Simulation summary

Mo2SSe3 (P3m1), neutral S interstitial, 24-atom cell, from the pure elements by MS2 (remark: doubtful: it includes the strain energy of another functional's geometry) => formation energy 2.5 eV
AgSbBr₄ (P2/m, #10), V_{Ag}⁰, 24-atom cell, chemical potentials of the pure elements by MACE-MPA-0+D3(BJ) (machine-learned potential) => formation energy 0.3 eV
ordered Ta₁.₅Nb₁.₅CN₂ (Cm, #8), V_{C}⁰ (next to 2 Nb and 4 Ta), 36-atom cell, chemical potentials of the pure elements by PET-MAD-S 1.6 (machine-learned potential) => formation energy 0.7 eV
SiC (P63/mmc), neutral Si vacancy, 48-atom cell, Si-rich by DFT (PBE) => formation energy 1.6 eV
ordered Cd₀.₅Hg₀.₂₅Zn₀.₂₅Te (P3m1, #156), Hg_{Cd}⁰ (site 2 of 2), 32-atom cell, chemical potentials of the pure elements by PET-MAD-S 1.6+D3(BJ) (machine-learned potential) => formation energy 0.7 eV
TaV₂ Laves phase (Fd3̄m, #227), Hᵢ⁰, V-rich limit, 24-atom supercell by DFT (PBEsol) => formation energy -0.8 eV
4H-BaMnO3 (P63/mmc), neutral Ba vacancy (site 2 of 2), 40-atom cell, from the pure elements by BLYP (remark: not the ground state; doubtful: it includes the strain energy of another functional's geometry) => formation energy 7.7 eV
silica (C2, #5), Siᵢ⁰, O-rich limit, 24-atom supercell by r2SCAN meta-GGA (remark: doubtful: it includes the strain energy of another functional's geometry) => formation energy 12.6 eV
half-Heusler TaRuSb, Taᵢ⁰, 24-atom cell, chemical potentials of the pure elements by DFT (PBE) => formation energy 2.8 eV
Pd2Ni3 (I4/mmm), neutral Ni vacancy (next to 4 Ni and 8 Pd), 25-atom cell, Pd-rich by DFT (PBE) => formation energy 1.0 eV
orthorhombic platinum silicide, Si_{Pt}⁰, Si-rich limit, 32-atom supercell by DFT (PBE) => formation energy 1.6 eV
ZrMoN₂ (P3m1, #156), V_{Mo}⁰, -0.5% biaxial epitaxial strain on (0001) (ordered-phase indexing), 36-atom simulation cell, elemental phases as reference by DFT (PBEsol) => formation energy 0.7 eV
ordered In₀.₅Ga₀.₅Se₀.₅Te₀.₅, Se_{Te}⁰ in a sheet, 36-atom cell, chemical potentials of the pure elements by PBE+D3(BJ) (remark: doubtful: it includes the strain energy of another functional's geometry) => formation energy -0.7 eV
fcc hafnium, Cᵢ⁰, 27-atom cell, chemical potentials of the pure elements by PET-OMat-S (machine-learned potential) => formation energy -2.2 eV
YGa₄AlN₆ (Cm, #8), Alᵢ⁰, 36-atom cell, chemical potentials of the pure elements by optB88-vdW (remark: doubtful: it includes the strain energy of another functional's geometry) => formation energy 7.1 eV
ordered ZnSe₀.₅Te₀.₅ (R3m, #160), Te_{Se}⁰, 28-atom cell, chemical potentials of the pure elements by optB88-vdW (remark: doubtful: it includes the strain energy of another functional's geometry) => formation energy 0.4 eV
anti-PbCl2-type cesium selenide, Seᵢ⁰, Cs-rich limit, 24-atom supercell by MACE-MPA-0+D3(BJ) (machine-learned potential) => formation energy 3.2 eV
ScIn₂Al₃N₆ (P31m, #157), V_{In}⁰, 36-atom cell, chemical potentials of the pure elements by DFT (PBE) (remark: doubtful: it includes the strain energy of another functional's geometry) => formation energy 5.5 eV
moncheite (platinum ditelluride), Ptᵢ⁰, Te-rich limit, 27-atom supercell by DFT (PBE) (remark: doubtful: it includes the strain energy of another functional's geometry) => formation energy 2.8 eV
CoNiSi₄ (R3̄m, #166), V_{Si}⁰ (10-fold site), 24-atom cell, chemical potentials of the pure elements by vdW-DF-cx (remark: doubtful: it includes the strain energy of another functional's geometry) => formation energy 2.3 eV
ordered In₀.₇₅Ga₀.₂₅Se₀.₇₅S₀.₂₅ (P3m1, #156), V_{Ga}⁰, 32-atom cell, chemical potentials of the pure elements by DFT-LDA (remark: doubtful: it includes the strain energy of another functional's geometry) => formation energy 2.4 eV
phenacite-type germanium nitride, V_{N}⁰ (site 2 of 2), N-rich limit, 28-atom supercell by SevenNet-l3i5 (machine-learned potential) => formation energy 2.1 eV
SnBiSbTe₄ (C2/m, #12), Te_{Sn}⁰, 42-atom cell, chemical potentials of the pure elements by rVV10 => formation energy 1.4 eV
CaZrNb2O8 (C2), neutral O vacancy (site 3 of 4), 24-atom cell, from the pure elements by SevenNet-0 (machine-learned potential) => formation energy 5.2 eV
GaAl₂PAs₂ (P3m1, #156), V_{Al}⁰ (next to 1 As and 3 P), 24-atom cell, chemical potentials of the pure elements by DFT-LDA (remark: doubtful: it includes the strain energy of another functional's geometry) => formation energy 4.6 eV
auricupride (AuCu₃), V_{Cu}⁰, Au-rich limit, 32-atom supercell by DFT (PBE) (remark: doubtful) => formation energy 0.7 eV
CsCl-type CaTl (Pm3̄m, #221), V_{Tl}⁰, Tl-rich limit, 32-atom supercell by r2SCAN meta-GGA (remark: doubtful) => formation energy 1.0 eV
ordered In₀.₇₅Al₀.₂₅As₀.₂₅Sb₀.₇₅ (R3m, #160), As_{Al}⁰, 32-atom cell, chemical potentials of the pure elements by DFT (PBEsol) => formation energy 0.3 eV
B2 CoFe, V_{Fe}⁰, Fe-rich limit, 32-atom supercell by MACE-MPA-0 (machine-learned potential) => formation energy 2.0 eV
Sn₂ZnO₃, V_{O}⁰ (next to 1 Sn and 3 Zn) in a sheet, 36-atom cell, chemical potentials of the pure elements by DFT (PBE) => formation energy 3.2 eV
ordered Sn₀.₅Ge₀.₂₅Si₀.₂₅O₂ (Pmmm, #47), Ge_{Sn}⁰ (site 2 of 2), 24-atom cell, chemical potentials of the pure elements by SCAN (remark: doubtful: it includes the strain energy of another functional's geometry) => formation energy 0.8 eV
InAl3O6 (Cm), neutral Al vacancy (site 1 of 3), 30-atom cell, from the pure elements by r2SCAN meta-GGA (remark: doubtful: it includes the strain energy of another functional's geometry) => formation energy 12.1 eV